DFT results

Task: estimate the rVV10 result for a sheet of SnTeS4 (#12) (5L).
Answer: theoretical energy gap 0.55 eV